DFT results

DFT (r2SCAN) gives Ba2Ag3ZnAl4 (P-4m2) a nearest-neighbour Ag–Al distance of 2.66 angstrom, a nearest-neighbour Zn–Al distance of 2.66 angstrom and a nearest-neighbour Ba–Ag distance of 3.54 angstrom.
r²SCAN+rVV10 gives CsUSe2F (P21/m) a largest sphere-integrated spin magnetic moment of 1.61 μ_B.
r²SCAN+U gives AgCrO2F2 (P21/m) an average chromium spin moment with its induced spin polarisation included of 1 μ_B.
DFT (r2SCAN) predicts that Ti4GeC2S (P-6m2) has a Ti 3d partial density of states at the Fermi level per eV per Ti atom of 0.66, a Ge 4s partial density of states at the Fermi level per eV per Ge atom of 0.029, a Ge 4p partial density of states at the Fermi level per eV per Ge atom of 0.30, a C 2p partial density of states at the Fermi level per eV per C atom of 0.054 and a S 3p partial density of states at the Fermi level per eV per S atom of 0.043.
DFT (r2SCAN) gives YMg2Zn (Cmcm) a nearest-neighbour Mg–Zn distance of 2.77 angstrom and a nearest-neighbour Y–Zn distance of 3.07 angstrom.
DFT (r2SCAN) predicts that Ta2Ni2Ir (P4/mbm) has an average imaginary part of the interband relative permittivity (800–2500 nm) of 29.
DFT (r2SCAN) gives Ta4Co2N (Fd-3m) a D(E_F) of 0.49 per eV per atom.
DFT (r2SCAN) gives Ti8C4N3 (C2/m) an average volume of titanium atoms by Bader partitioning of 8.9 Å3, an average volume of carbon atoms by Bader partitioning of 12.5 Å3 and an average volume of nitrogen atoms by Bader partitioning of 11.7 Å3.
r²SCAN+rVV10 gives K2TlAgBr4 (Cmcm) a nearest-neighbour Ag–Br distance of 2.70 angstrom, a nearest-neighbour K–Br distance of 3.13 angstrom and a nearest-neighbour Tl–Br distance of 3.37 angstrom.
r²SCAN+U predicts that Ba2AlV2F11 (P32) has an average volume of barium atoms by Bader partitioning of 23.8 Å3, an average volume of aluminum atoms by Bader partitioning of 3.0 Å3, an average volume of vanadium atoms by Bader partitioning of 10.6 Å3 and an average volume of fluorine atoms by Bader partitioning of 13.7 Å3.
hybrid DFT (HSE06) gives AgHgSBr (Pmma) a calculated E_g (direct) of 2.69 eV, a calculated band gap including spin-orbit coupling of 2.37 eV and a calculated smallest direct gap including spin–orbit coupling (SOC) of 2.65 eV.
r²SCAN+U+rVV10 shifted to the HSE06 gap predicts that CsHgMoCl6 (P312) has a n_o(589 nm) of 1.91 and a c-axis refractive index at 589 nm of 1.84.